Calculated properties

## Rb2KTeH (space group P4/mmm), neutral H vacancy, 40-atom cell, from the pure elements
DFT-r2SCAN results
defect formation energy: 1.22 eV

## Zr6AuGa (space group Pm-3), Al substituting for Ga, 1 in 4
r2SCAN+SOC results
substitution energy: 0.25 eV

## chalcopyrite ZnSnP2 (space group I-42d), Ag substituting for Zn, 1 in 8
DFT-r2SCAN results
substitution energy: 1.66 eV

## CsY2TlSe4 (space group P-6m2), (11-20) surface, 8.3 Å film
DFT-HSE06 results
electron affinity (EA): 2.05 eV

## Ta3Mo2Rh (space group P4/mmm)
DFT-PBEsol results
remark: without LO-TO splitting
maximum zone-center phonon frequency (no LO-TO splitting): 249 1/cm

## ZrTaIr6 (space group P4/mmm), neutral Zr-on-Ir antisite (site 1 of 2), 32-atom cell, from the pure elements
rev-vdW-DF2 results
remark: doubtful: it includes the strain energy of another functional's geometry
defect formation energy: 1.05 eV

## Sc12InAl3 (space group P4/mmm), Tl substituting for Al (site 2 of 2), 1 in 6
DFT-r2SCAN results
DOS within ~0.4 eV of E_F: 1.331 states/eV per atom

## rhodium sulfide (Rh3S8) (space group R-3), selenium at the sulfur position (SeS) (4-fold site), 1 in 24
DFT-HSE06 results
remark: doubtful: it includes the strain energy of another functional's geometry
substitution energy: 0.10 eV

## rubidium copper titanium telluride (Rb2Cu2TiTe4) (space group C222)
DFT-HSE06 results
a: 6.205 Å
lattice parameter b: 14.78 Å
unit-cell parameter c: 6.200 Å

## yttrium iron palladium silicide (YFePdSi2) (space group I-4m2)
DFT-PBEsol results
formation enthalpy: -0.85 eV atom⁻¹

## magnesium vanadium oxide (MgV2O4) (space group I4_1/amd), lithium at the vanadium position (Li_V), 1 in 8
r2SCAN+D3(BJ)-ATM results
DOS within ~0.4 eV of E_F: 0.313 states/eV per atom
net spin magnetic moment per cell: 0.069 μ_B
largest atomic spin magnetic moment: 1.598 μ_B

## yttrium aluminum nitride (Y6Al2N) (space group Fm-3m), (111) slab, 16.4 Å film
r2SCAN+SOC results
DOS within ~0.2 eV of E_F: 0.901 states/eV per atom

## Cs2PbF2Cl2 (space group I4/mmm)
DFT-r2SCAN results
computed band gap E_g: 3.78 eV

## Al2PAs (space group R-3m)
rMS-RPBEl results
DOS within ~0.4 eV of E_F: 0.297 states/eV per atom

## intermetallic Hf2MnIr (space group Fm-3m)
DFT (LDA) results
DOS within ~0.4 eV of E_F: 0.404 states/eV per atom

## RbScTe2 (space group P63/mmc)
DFT-HSE06 results
formation enthalpy: -1.45 eV atom⁻¹

## InGeTe3 (space group P21/m), (010) surface, 6.4 Å film
DFT-r2SCAN results
work function: 5.40 eV

## silver indium telluride (AgInTe2) (space group R3m)
DFT-r2SCAN results
a: 4.617 Å
unit-cell parameter c: 22.26 Å
calculated density: 5.794 g/cc
⟨d_NN⟩: 2.775 Å
mean Ag–neighbor distance (4 nearest neighbors): 2.775 Å
experiment: AgInTe2 (chalcopyrite, I-42d): density = 6.12 g/cm³ (X-ray)

## intermetallic Pt2Ag5 (space group C2/m)
MACE-MPA-0 (machine-learned potential) results
lowest zone-center optical phonon frequency (negative if imaginary): 72.82 1/cm

## PbBiO2F (space group P2_1/m)
MS-B86bl results
remark: doubtful
directionally averaged hole effective mass (harmonic mean): 1.965 m0

## Fe4Pd4Ni5 (space group I4/m), (100) surface, 14.0 Å film
DFT-r2SCAN results
remark: doubtful: it includes the strain energy of another functional's geometry
E_surf: 2.02 J/m²

## intermetallic Co4Pt5Ni(110) surface (space group P4/mmm), 3.8 Å film
DFT-HSE06 results
remark: doubtful: the cells may be in different spin or electronic states, so their differences needn't come from the stated change
work function: 5.02 eV

## ordered Cu2ZnSi0.5Ge0.5S2Te2 (space group Amm2)
PET-MAD-S 1.6 (machine-learned potential) results
Hill shear modulus: 28.51 GPa
VRH Young's modulus: 74.57 GPa
max. Γ phonon freq. (computed cell): 412.9 1/cm
ΔE_mix vs. Fmm2 Cu2ZnGeS2Te2 and Fmm2 Cu2ZnSiS2Te2: 0.642 meV atom⁻¹
VRH Poisson's ratio: 0.308
longitudinal sound speed in the polycrystalline material: 4.435 km s⁻¹

## intermetallic Ta3Nb4Rh(110) surface (space group P4/mmm), 4.6 Å film
DFT-r2SCAN results
remark: doubtful
DOS within ~0.2 eV of E_F: 1.307 states/eV per atom

## intermetallic Fe3Pt4Cu (space group P4/mmm), manganese at the iron position (MnFe) (site 2 of 2), 16.7% Mn
PBEsol+DMFT results
largest paramagnetic-state d-shell local moment at long times: 3.588 μ_B
maximum equal-time d-shell moment: 3.755 μ_B

## ordered Zr5Cu2In0.5Ga0.5 (space group Cmmm)
vdW-DF2 results
DOS within ~0.4 eV of E_F: 0.893 states/eV per atom

## low cristobalite (SiO2), neutral oxygen vacancy defect (VO), 24-atom cell
DFT-r2SCAN results
threshold energy for strong absorption (10 per micrometer): 6.514 eV
reflectance R at λ = 589 nm: 4.157 %
589 nm refractive index: 1.512
imaginary refractive index (589 nm): 0.000
193 nm refractive index: 1.841
imaginary refractive index (193 nm): 0.084

## orthorhombic CaMoO3, tantalum at the molybdenum position (TaMo), 1 in 8
r2SCAN+SOC results
DOS within ~0.4 eV of E_F: 0.460 states/eV per atom

## intermetallic Ti5In3 (space group P6_3/mcm), neutral nitrogen at an interstitial site (N_i), 32-atom cell, In-rich
DFT-PBEsol results
defect formation energy: -4.54 eV

## CdZn2Se2Te (space group P3m1), neutral cadmium vacancy defect (VCd), 24-atom cell, from the pure elements
r2SCAN+SOC results
remark: doubtful: it includes the strain energy of another functional's geometry
defect formation energy: 3.00 eV

## intermetallic Mg4La5Ag (space group P4/mmm), neutral silver self-interstitial (Ag_i), 40-atom cell
vdW-DF2 results
DOS within ~0.4 eV of E_F: 1.053 states/eV per atom

## MoPt3 (space group P4/mmm), neutral Pt vacancy (next to 12 Pt), 36-atom cell, Mo-rich
OFR2 results
remark: doubtful: it includes the strain energy of another functional's geometry
defect formation energy: 1.13 eV